formula & space group & functional & remark & calculated band gap [eV] \\
\hline
YLu3Ni4Sb4 & P-43m & HSE06 hybrid DFT & doubtful: the run may have ended in a false, metastable or unconverged electronic or spin state & 0.40 \\